Computed values

wurtzite ZnO (P63mc), Y on Zn's site | HSE06 + a hydrogenic model with r2SCAN's band mass (remark: the host's gap may be too narrow; this method missed its lab check) | (+/0) charge transition level above the VBM: 2.51 eV | (+/0) charge transition level below the CBM: 0.03 eV